According to r2SCAN+rVV10, KMn<sub>2</sub>SbTe (I4mm) has a largest atomic magnetic moment of 4.16 Bohr magnetons, a saturation magnetic polarisation J<sub>s</sub> of 0.00 T and an energy of the lowest non-ferromagnetic order relative to the ferromagnetic state of -353 meV per magnetic atom.

At the r²SCAN level, Fe4NiP (C2/m) shows a largest atomic magnetic moment of 2.69 Bohr magnetons, a saturation magnetic polarisation J<sub>s</sub> of 1.88 T, an absolute DOS spin polarization at E<sub>F</sub> of 36 % and an energy of the lowest non-ferromagnetic order relative to the ferromagnetic state of 86 meV per magnetic atom.